DFT results

amorphous Si2N2O surface with 1.7 NH2/nm², 3.4 OH/nm² and 3.4 NH/nm², etch step (*NH)2(*O)SiF + HF(g) + H2O(g) → (*NH)2SiF2 + *OH + H2O(g) (HF breaking the Si-O back bond, with H2O as the proton's relay), starting coordination of the Si site: 1 F at 1.59 Å + 1 O at 1.64 Å + 2 N at 1.69, 1.71 Å, scissile bond 1.64 Å, A_cell = 1.18 nm²; rev-vdW-DF2//r2SCAN+rVV10 (remark: not checked against measurements; a proton is already shared or passed in the adsorbed state; one patch of a glass that a learned potential made; one site of one small amorphous model; the surface is metastable, as it has a lower form); co-adsorption energy of both molecules before reaction (negative if bound): -1.58 eV
amorphous SiO2 terminated by -OSi(CH₃)₃ at 2.1 nm⁻² and -OH at 2.1 nm⁻², etch step (*O)3Si(OSi(CH3)3) + HF(g) + HF(g) → (*O)3SiF + HF(g) + Si(CH3)3(OH)(g) (HF replacing OSi(CH3)3, with a second HF as the proton's relay), at the Si atom initially coordinated to four O atoms at 1.59, 1.61, 1.65 and 1.65 Å, breaking the 1.59 Å bond, 1.45 nm² supercell; HSE06-D3(BJ)//r2SCAN+rVV10 (remark: not checked against measurements; one patch of a glass that a learned potential made; one site of one small amorphous model); co-adsorption energy of both molecules before reaction (negative if bound): -0.87 eV